Calculated properties

[r²SCAN+rVV10] bare, unpassivated (110) In0.5Ga0.5As, surface As atom (bonded to 2 Ga and In, and to Si of the adsorbate; 0.5 Å below the adsorbate-free surface's top heavy atom) beside reacted SiH2Cl2 (split into ClH2Si (on As) and Cl (on Ga)), coverage 0.69 per nm² (remark: the alloy is an ordered stand-in; other products may be lower): minimum As–Ga bond length = 2.48 Å, maximum bond distance r_max(As–Ga) = 2.58 Å, arsenic–indium bond length = 2.65 Å, As–Si bond length to the adsorbate = 2.32 Å